Calculated properties

When a free-standing 2D crystal of AuHO2 (-0.75% uniaxial strain along a shortest lattice vector) is calculated with PBE (remark: doubtful), the E_vac − E_CBM is 4.93 eV.

When a free-standing 2D crystal of InSe (+1.6% uniaxial strain in its plane, at right angles to a shortest lattice vector) is calculated with PBEsol, the E_vac − E_CBM is 4.41 eV.

When a free-standing 2D crystal of CuAlTe2 (+1.5% uniaxial strain in its plane, at right angles to a shortest lattice vector) is calculated with HSEsol, the E_vac − E_CBM is 3.27 eV.

When a sheet of Pb2SSe (+0.5% biaxial strain in its plane) is calculated with r2SCAN, the E_vac − E_CBM is 2.76 eV.

We ran r2SCAN on a sheet of Sn2PtS4Se2 (+1.6% biaxial strain in its plane) and found that its E_vac − E_CBM is 4.88 eV.

When a free-standing 2D crystal of PbBr2 is calculated with PBE0@PBE, the E_vac − E_CBM is 3.57 eV.

We ran PBE on a free-standing 2D crystal of ordered W0.75Mo0.25S1.75Te0.25 (+2.4% biaxial strain in its plane) (remark: doubtful) and found that its E_vac − E_CBM is 4.01 eV.

We ran MS2 on a free-standing 2D crystal of Bi2GaSbTe6 (on the lattice of Bi2InSbTe6) and found that its E_vac − E_CBM is 4.41 eV.

We ran PBE0@PBE on a free-standing 2D crystal of Ga3TeSeS and found that its E_vac − E_CBM is 3.23 eV.

When a free-standing 2D crystal of GeS is calculated with PBE+SOC, the E_vac − E_CBM is 3.37 eV.

We ran r2SCAN on a free-standing 2D crystal of PbS (on the lattice of PbSe) and found that its E_vac − E_CBM is 2.88 eV.

When a free-standing 2D crystal of AuAlSe2 (+3% biaxial strain in its plane) is calculated with PBE0@PBE (remark: doubtful), the E_vac − E_CBM is 4.18 eV.

We ran vdW-DF on a free-standing 2D crystal of GeBi2Te4 and found that its E_vac − E_CBM is 4.01 eV.

When a free-standing 2D crystal of SnO is calculated with PBEsol, the E_vac − E_CBM is 2.53 eV.

We ran PBE+D3(BJ) on a sheet of BiScS3 and found that its E_vac − E_CBM is 4.38 eV.

When a sheet of Al2SeS (on the lattice of Ga2SeS) is calculated with HSE06@PBE (remark: doubtful), the E_vac − E_CBM is 3.72 eV.

When a free-standing 2D crystal of SnSSe (+1.5% uniaxial strain in its plane, at right angles to a shortest lattice vector, other dimensions held) is calculated with r2SCAN (remark: doubtful), the E_vac − E_CBM is 5.50 eV.

When a sheet of ScSb3Se2Te4 is calculated with PBE (remark: doubtful), the E_vac − E_CBM is 4.03 eV.

We ran r2SCAN on a free-standing 2D crystal of ZrSnS4 and found that its E_vac − E_CBM is 6.25 eV.

When a free-standing 2D crystal of MgI2 (-0.8% uniaxial strain in its plane, at right angles to a shortest lattice vector) is calculated with PBEsol, the E_vac − E_CBM is 2.79 eV.

When a sheet of Hf4ZrSe10 (+1.2% biaxial strain in its plane) is calculated with PBEsol, the E_vac − E_CBM is 5.06 eV.

We ran PBE on a sheet of PtS2 and found that its E_vac − E_CBM is 4.56 eV.

We ran r2SCAN on a sheet of GeSb2Se4 (remark: doubtful) and found that its E_vac − E_CBM is 4.67 eV.

When a free-standing 2D crystal of Hg3AsSe4I (+2% biaxial strain in its plane) is calculated with HSE06@PBE (remark: doubtful), the E_vac − E_CBM is 3.64 eV.

When a free-standing 2D crystal of As2Se3 is calculated with r2SCAN+D3(BJ), the E_vac − E_CBM is 4.34 eV.

We ran HSE06@PBE on a free-standing 2D crystal of ordered Sb2Se1.5Te1.25S0.25 (+2% biaxial strain in its plane) (remark: doubtful) and found that its E_vac − E_CBM is 3.93 eV.

When a free-standing 2D crystal of GeSb2S2Te2 is calculated with PBE (remark: doubtful), the E_vac − E_CBM is 4.58 eV.

We ran HSE06 on a free-standing 2D crystal of PbO (on the lattice of SnO) and found that its E_vac − E_CBM is 1.55 eV.

When a free-standing 2D crystal of BiSbI6 is calculated with WC, the E_vac − E_CBM is 3.74 eV.

We ran LDA on a free-standing 2D crystal of LiCuBr2 (-0.5% uniaxial strain in its plane, at right angles to a shortest lattice vector) (remark: doubtful: the reference from which the result counts may be unsound) and found that its E_vac − E_CBM is 3.21 eV.

When a free-standing 2D crystal of SnAs2Se2Te2 is calculated with rVV10 (remark: doubtful), the E_vac − E_CBM is 4.53 eV.

We ran HSE06@PBE on a free-standing 2D crystal of Na2H6SnSe6 and found that its E_vac − E_CBM is 3.19 eV.